First-principles data

compound	case	method	Be-N bond length (4 nearest N atoms) [Å]	harmonic beryllium–nitrogen stretch constant for the 4 closest nitrogen atoms [eV/Å²]
zinc-blende boron nitride	Be dopant on a B site, charge state -1	HSE06	1.64	10.0